Calculated properties

cubic CoMn2Cr in Fm-3m, #225 by DFT-PBEsol (remark: doubtful) -> volume per atom 11.2 Å3/atom
monoclinic TiW2S5Te in Cm, #8, -1% biaxial strain in the (001) plane by HSE06+D3 -> maximum first-shell Te–neighbour separation r_max 2.789 Å, perpendicular strain ε⊥ along the (001) normal 0.763 %
trigonal LaLi3As2 in P-3m1, #164 by DFT-PBEsol -> hole eff. mass (directional harmonic avg.) 0.419 m₀
monoclinic CrMgF5 in C2/c, #15, on the lattice of MnCrF5 by hybrid DFT (HSE06) -> average nearest-neighbor distance ⟨dNN⟩ 1.936 Å, Mg-site bond length averaged over the 7 nearest neighbours 2.224 Å
monoclinic AlRbP in C2/m, #12, -1.6% uniaxial strain along [010] by DFT-PBEsol -> computed Eg^dir 1.234 eV
Ag2ZnSiSe2Te2 in C2 by DFT-PBEsol (remark: doubtful: the gap is so narrow that the bands may be inverted) -> hole eff. mass (directional harmonic avg.) 0.354 m₀
tetragonal PdRhAs in P4/nmm, #129 by DFT-PBEsol -> bulk modulus B0 182 GPa
triclinic C18H16N4O2 in P-1, #2 by DFT (LDA) (remark: doubtful) -> hole eff. mass (directional harmonic avg.) 4.306 m₀